Computed values

Task: estimate the DLPNO-CCSD(T)/CBS//B3LYP-D4 plus ωB97M-V/SMD solvation result for the aqueous reaction H3PO4 + Ge(OH)3(OGeF(OH)2) → P(O)(OH)2(OGeF(OH)2) + Ge(OH)4 (undissociated molecules at 1 mol/L in pure water, no explicit solvent) (remark: checked against only a few measurements).
Answer: ΔG at 25 °C 3.0 kJ/mol

Task: estimate the r2SCAN+rVV10 on rescaled rev-vdW-DF2 geometries result for substitutional Sb at a site 1.5 Å below the W(100) surface (remark: the same calculation in rev-vdW-DF2 missed its lab check on pure metals).
Answer: substitution energy E_sub with SbH3 gas minus 3/2 H2 as the Sb reservoir and solid W as the W reservoir 0.47 eV and energy of segregation from the corresponding site 4.6 Å deep to this site (negative if favorable) -0.69 eV

Task: estimate the harmonic transition-state theory on RPBE//rev-vdW-DF2 result for the reaction Ta(NH2)Br4* → Ta(HBr)(NH)Br3* on N-terminated ε-TaN(10-11) (remark: only an estimate, as no saddle converged; a reactant or product has no intact minimum).
Answer: log₁₀ of the backward rate constant kb (s⁻¹) at 300 °C 11.3

Task: estimate the r2SCAN+rVV10 result for H-terminated Si(110) (one H per top Si atom) with 1.6 HCl per nm² adsorbed (1.25 nm² surface cell) (remark: a rebuilt layer, which a real surface needn't reach; this method missed its lab check on level shifts).
Answer: shift of the vacuum level from the unmodified surface, relative to the potential deep in the slab 0.33 eV